Simulation summary

1T-TiS₂, sheared by +1.12% between the [11-20] and [1-100] axes; r2SCAN+D3(BJ); lowest optical phonon frequency at Γ (imaginary shown as negative) 137.6 cm-1
ZrAuCu (I4mm); r2SCAN; bulk modulus B 148 GPa
Cd₂Zn₂S₃Te (No. 156); r2SCANh; calculated minimum direct band gap 0.479 eV
TaNb2S6 (Cm); r2SCAN+D3(BJ); density 5.305 g/cc; mean nearest-neighbour distance 2.464 Å; lattice parameter a 5.764 Å; length of lattice vector b 9.984 Å; lattice constant c 6.380 Å; angle β between the conventional lattice vectors a and c 107.6 deg